DFT results

| formula | space group | case | functional | result |
|---|---|---|---|---|
| AlBAs2 | P-3m1 | - | LDA | DOS near E_F (about ±0.2 eV) 0.348 states/eV per atom |
| rhombohedral Bi | - | (0001)-plane biaxial strain: -0.5% | PBEsol | DOS near E_F (about ±0.2 eV) 0.099 states/eV per atom; E_strained − E_unstrained 0.409 meV atom⁻¹; ⟨σ_∥⟩ (tension positive) -0.372 GPa |
| orthorhombic Ge₂HfNi | No. 26 | (001)-plane biaxial strain: +1.5% | RPBE | DOS near E_F (about ±0.2 eV) 0.560 states/eV per atom |
| CoNiSi2 | P21 | - | LDA | DOS near E_F (about ±0.2 eV) 0.417 states/eV per atom |